DFT-PBEsol gives silver indium zirconium sulfide (AgInZrS4) in Imma a calculated bandgap energy of 0.45 eV.
DFT-r2SCAN gives intermetallic Cu2Al in I4/mmm a calculated bandgap energy of 0.00 eV.
DFT-r2SCAN predicts that silver lanthanum oxide (AgLa3O5) in Pm has a calculated bandgap energy of 3.30 eV.
DFT-HSE06 gives cobalt iridium chloride (CoIrCl6) in F222 a calculated bandgap energy of 2.54 eV.